DFT results

crystal  space group  functional  result
V3RhN  Pm-3m  r2SCAN meta-GGA  λ at the reflectance dip 550 nm; reflectivity at the dip wavelength 56 %
Sr3V2O6  P-1  r²SCAN+U  θCW -1.7 K
rhombohedral Ag3Zn8Ga2  No. 166  r2SCAN meta-GGA  CIE 1976 lightness 90; CIELAB red-green coordinate a* -1; b* value 1; metric chroma C*ab 1
tetragonal Hf2NbGa  No. 123  r2SCAN meta-GGA  electron occupation of the 4p subshell per gallium atom 2.4; centre of gravity of the occupied Ga 4p states with respect to the Fermi energy -2.41 eV